Simulation summary

Q: What does optB88-vdW give for Hf₂Ti₂N₄Br₃Cl (Pm)?
A: The energy of mixing from HfTiN2Cl2 and HfTiN2Br2 in the P21/m structure is -3.287 meV/atom.

Task: estimate the PBE result for TiSiC₂(11-20) (P3m1) (d_slab = 8.0 Å).
Answer: ionization potential 4.12 eV

Task: estimate the HSE06 result for a B substitutional on Si (site 2 of 2) in GeSi₂N₄ (Cc) (1 out of 8) (remark: doubtful: the moment doesn't fit the electron count, so bands are partly filled on this k-mesh).
Answer: calculated widest gap near the Fermi level 4.485 eV, calculated gap between filled and empty levels 0.000 eV, net spin moment of the cell 0.500 μB and largest spin moment on one atom 0.132 μB

Task: estimate the r²SCAN result for a (0001)-oriented film of TaGe₂ (thickness: approx. 9 Å).
Answer: density of states within about 0.2 eV of the Fermi level 0.627 states/eV per atom

Task: estimate the r²SCAN result for Si (P4₃2₁2).
Answer: calculated band gap 1.42 eV
In experiments on Si (diamond-type), the band gap is 1.1 eV (indirect).

Q: What does LDA give for a neutral Bi monovacancy (site 1 of 2) in Bi₂TiWO₈ (C2) (24 atoms per supercell)?
A: The net spin moment of the cell is 1 μB and the largest spin moment on one atom is 0.294 μB.

Task: estimate the HSE06 result for a (110)-oriented film of ZnSe (thickness ~8 Å, O replacing the outermost Se atoms).
Answer: calculated smallest direct gap 1.632 eV

Q: What does MACE-MPA-0 (machine-learned potential) give for a vanadium substitutional on W (site 1 of 3) in W₃Mo₅N₈ (Cm) (1 out of 6) (remark: doubtful)?
A: The substitution energy is -1.56 eV.

Task: estimate the PBE result for the (001) surface of NiB (Cmcm) (7.5 Å film).
Answer: work function 5.13 eV

Task: estimate the PBEsol result for substitutional Hf in alpha-W (1 out of 32).
Answer: substitution energy -0.21 eV

Task: estimate the r2SCAN+D3(BJ) result for a 2D sheet of MoSeS (C2/m) (N = 2 layers).
Answer: ionization potential 5.44 eV

Task: estimate the PBE+D3(BJ) result for a 2D sheet of In₂GaSe₃ (Cm) (number of layers: 1).
Answer: cleavage energy 0.30 J/m2

Task: estimate the PBE0@PBE result for a 2D sheet of Bi₂Te₃ (R-3m) (number of layers: 1).
Answer: electron affinity 3.86 eV
As measured, Bi2Te3 (R-3m) has an electron affinity of 5.2 eV.

Task: estimate the PBE result for Pb₄SnSeTe₄(11-20) (R3m) (d_slab = 6.9 Å).
Answer: mean distance to the nearest neighbour 2.916 Å, distance between the film's outermost nuclei 4.556 Å and shortest distance between two atoms 2.673 Å

Q: What does GW (G₀W₀@PBE) give for Sr₂ZrTiO₆ (Fm-3m)?
A: The calculated band gap is 4.19 eV.

Q: What does r²SCAN give for NaAgSc₂Te₃Se (P4/mmm)?
A: The density is 5.580 g/cm³, the mean distance to the nearest neighbour is 2.931 Å, the lattice constant a is 5.886 Å, the lattice constant c is 5.862 Å, the mean distance from Te to its 6 nearest neighbours is 2.939 Å and the mean distance from Se to its 6 nearest neighbours is 2.939 Å.

Task: estimate the HSE06@PBE result for the (10-10) surface of wurtzite ZnO (P63mc) (5.6 Å film).
Answer: calculated band gap 2.99 eV
Measurements on bulk ZnO (P63mc) find a band gap of 3.35 eV (300 K).

Q: What does PET-OMAD-S (machine-learned potential) give for the (001) surface of Bi2O3 (P-421c) (8.3 Å film)?
A: The surface energy is 0.67 J/m2.

Task: estimate the PBEsol result for a (11-20) film of NiAs (about 7 Å thick, with Mn for the outermost Ni).
Answer: work function 4.28 eV

Q: What does PET-MAD-S 1.6 (machine-learned potential) give for TiWGa6 (C2/m)?
A: The volume is 14.9 Å³/atom.

Q: What does RPBE+D3 give for a neutral C vacancy (site 3 of 6) in SnSi5C6 (P3m1) (36-atom cell) (remark: doubtful)?
A: The net spin moment of the cell is 0.400 μB and the largest spin moment on one atom is 0.036 μB.

Task: estimate the LDA result for a sheet of TiSTe (P3m1) (3 layers).
Answer: density of states within about 0.2 eV of the Fermi level 0.455 states/eV per atom

Q: What does r²SCAN give for SnGe₂(11-20) (P3m1) (H-passivated thin film, t = 8.5 Å)?
A: The electron affinity is 3.60 eV.

Q: What does LDA+U give for a 2D sheet of CrSBr (Pmmn) (number of layers: 1)?
A: The largest spin moment on one atom is 2.857 μB.